Computed values

HSE run on monoclinic CaMgF4 [C2/c], point defect V_Mg⁰, 24-atom cell finished: calculated widest gap near the Fermi level = 5.801 eV, calculated gap between filled and empty levels = 0.000 eV, net spin moment of the cell = 2 μB, largest spin moment on one atom = 0.557 μB
HSE run on Sr2Ni3, (110) surface slab, about 9 Å thick, with La for the outermost Sr finished: calculated band gap = 0.0 eV
HSE run on Hf3S [I-4] finished: volume = 19 Å³/atom
HSE run on orthorhombic Rb2Mg3GeP4 [C222], point defect S_P, 1 in 16 finished: substitution energy = -1.1 eV
r²SCAN run on triclinic Y5TeSe5 [P-1], point defect V_Y⁰ (site 2 of 3), 33-atom cell finished: mean outward shift of the defect site's first shell of neighbours = 0.036 Å, largest shift of a host atom = 0.179 Å
HSE run on tetragonal LaZnAs2 [P4/nmm] (remark: doubtful) finished: density of states within about 0.2 eV of the Fermi level = 0.240 states/eV per atom
GGA-PBEsol run on Pd2AuZn6 [P-62m] finished: volume = 14 Å³/atom
GGA-PBEsol run on ZrGe [Cmcm], (010) surface, 10.1 Å film finished: work function = 3.5 eV
GLLB-SC run on hexagonal ordered AgBr0.5I0.5 [P63mc], atomically thin sheet, 3 layers finished: calculated smallest direct gap = 1.880 eV
MS-B86bl run on rhombohedral Ti6Al7 [R-3m] finished: density of states within about 0.4 eV of the Fermi level = 0.598 states/eV per atom
r²SCAN run on orthorhombic Ge5Si4C [Imm2], point defect Ga_Si (site 1 of 4), 1 in 20 finished: lattice constant a = 3.762 Å, lattice constant b = 3.800 Å, lattice constant c = 26.96 Å, mean distance from the doped site to its 4 nearest neighbours = 2.344 Å, change in volume per atom = 0.436 %
LDA run on Cu2Ru3O8 [C2/m], (100) surface, 9.4 Å film (remark: doubtful: it includes the strain energy of another functional's geometry) finished: surface energy = 0.6 J/m2
LDA run on hexagonal LaBr3 [P63/m], (0001) surface, 11.1 Å film finished: electron affinity = 3.5 eV
HSE run on monoclinic In5Al3PSb7 [Pm], point defect V_In⁰ (site 5 of 5), 32-atom cell, from the pure elements (remark: doubtful: it includes the strain energy of another functional's geometry) finished: defect formation energy = 3.0 eV
PET-MAD-S 1.6 (machine-learned potential) run on rhombohedral Sc4PtCu2Al [R-3m], (11-20) facet, 9.2 Å film finished: surface energy = 1.4 J/m2
r²SCAN run on monoclinic In3Ga2As2Sb3 [C2], point defect Se_As (next to 4 In), 1 in 6 finished: lattice constant a = 6.242 Å, lattice constant b = 31.08 Å, lattice constant c = 4.437 Å, mean distance from the doped site to its 4 nearest neighbours = 2.776 Å, change in volume per atom = 1.019 %
r²SCAN run on orthorhombic Ti4Ru3Cu [Fmmm] finished: density of states within about 0.4 eV of the Fermi level = 0.574 states/eV per atom
N12 run on LiBa2AgP2 [P-6m2], (11-20) surface, 8.9 Å film (remark: doubtful: it includes the strain energy of another functional's geometry) finished: surface energy = 0.7 J/m2
r²SCAN run on TaW2Mo [Immm], (010) surface, 8.9 Å film finished: mean distance to the nearest neighbour = 2.692 Å, distance between the film's outermost nuclei = 6.728 Å, shortest distance between two atoms = 2.653 Å
MS1 run on ScZr2As [Cmcm], Sb substituting for As, 1 in 6 (remark: doubtful: it includes the strain energy of another functional's geometry) finished: substitution energy = 1.0 eV
HSE run on trigonal PdNi5 [P-3m1], (10-10) facet, 11.0 Å film finished: work function = 4.4 eV
r2SCAN+rVV10 run on orthorhombic VCr2AlB4 [Pmmm], point defect v_Al⁰, 32-atom cell finished: density of states within about 0.4 eV of the Fermi level = 0.476 states/eV per atom
GGA-PBEsol run on tetragonal ordered Ta0.5Nb0.5Mo3 [P4/mmm], point defect Hf_Nb, 1 in 4 finished: density of states within about 0.4 eV of the Fermi level = 0.551 states/eV per atom
HSE run on rhombohedral Ti3Ta2Al2C3 [R3m], point defect Hg_Al (next to 6 Al, 3 Ta and 3 Ti), 1 in 8 finished: substitution energy = 0.9 eV
GGA-PBEsol run on Y3ZnGa2, (110) surface slab, about 10 Å thick finished: calculated band gap = 0.0 eV
PET-OMat-S (machine-learned potential) run on URh2Ge2 [P4/nmm] (remark: not the ground state) finished: volume = 18 Å³/atom
HISS run on monoclinic SrRu2Ga5 [C2/m] finished: calculated band gap = 0.0 eV
DD-RSH-CAM run on K2MnH6 [Fm-3m], Bi substituting for Mn, 1 in 4 (remark: doubtful: the run may have ended in a false, metastable or unconverged electronic or spin state) finished: net spin moment of the cell = 8 μB
r²SCAN run on tetragonal Au7CuAl2 [I4/mmm], (100) facet, 4.1 Å film finished: mean distance to the nearest neighbour = 2.540 Å, distance between the film's outermost nuclei = 2.511 Å, shortest distance between two atoms = 2.495 Å
HSE06+D3(BJ) run on orthorhombic elemental selenium [P212121], point defect V_Se⁰ (site 1 of 4), 32-atom cell, from the pure elements (remark: doubtful: it includes the strain energy of another functional's geometry) finished: defect formation energy = 0.3 eV
r²SCAN run on orthorhombic BaHgSnS4 [Ama2], point defect Ga_Sn, 1 in 4 finished: lattice constant a = 10.85 Å, lattice constant b = 10.88 Å, lattice constant c = 6.682 Å, mean distance from the doped site to its 4 nearest neighbours = 2.288 Å, change in volume per atom = -1.552 %
LDA run on Zr2InGa2 [P4/mbm], neutral Zr interstitial, 30-atom cell, from the pure elements (remark: doubtful: it includes the strain energy of another functional's geometry) finished: defect formation energy = -0.6 eV